Computed values

Within PET-MAD-S 1.6 (machine-learned potential), Mg2CdSc6Zn3 (space group Cmmm) is found to have an atomic volume of 20.5 Å³ per atom.

1T-VSe2 (space group P-3m1) was studied in DFT (LDA), where its density of states within about 0.4 eV of the Fermi energy equals 0.731 states/eV per atom, its spin polarisation in the vicinity of the Fermi level equals 10.59 % and its highest spin moment of any atom equals 0.548 μB.